First-principles data

(C2H7ON4)(C2N3) (C2/c) / r²SCAN+rVV10 / formation energy -0.22 eV atom⁻¹
bismuth disulfide (C2/m) / r²SCAN+rVV10 / formation energy -0.37 eV atom⁻¹
Hf$_{2}$Bi (C2/m), non-spin-polarized / r²SCAN+rVV10 / formation energy -0.17 eV atom⁻¹
Zn2Sn2Sb3As (C2) / r²SCAN+rVV10 / formation energy -0.11 eV atom⁻¹
RaY2O2 (I4/mmm) / r²SCAN+rVV10 / formation energy -2.50 eV atom⁻¹
La$_{2}$GaSi (P2$_{1}$/m) / DFT (r2SCAN) / formation energy -0.78 eV atom⁻¹
barium digermanate (C2/c) / DFT (r2SCAN) / formation energy -2.23 eV atom⁻¹
CoAl$_{5}$ (I4/mcm) / DFT (r2SCAN) / formation energy -0.23 eV atom⁻¹
Dy$_{2}$GeI$_{2}$ (R$\bar{3}$m) / HSE06+D3 / formation energy -1.42 eV atom⁻¹
lead(II) selenide (Cmcm) / r²SCAN+rVV10 / formation energy -0.63 eV atom⁻¹ [measured: PbSe (clausthalite, Fm-3m): formation enthalpy -100 kJ/mol, or -0.5182 eV/atom (298.15 K)]
orthorhombic MnFeP / DFT (r2SCAN) / formation energy -0.50 eV atom⁻¹
SmZn$_{2}$ (Imma) / DFT (r2SCAN) / formation energy -0.43 eV atom⁻¹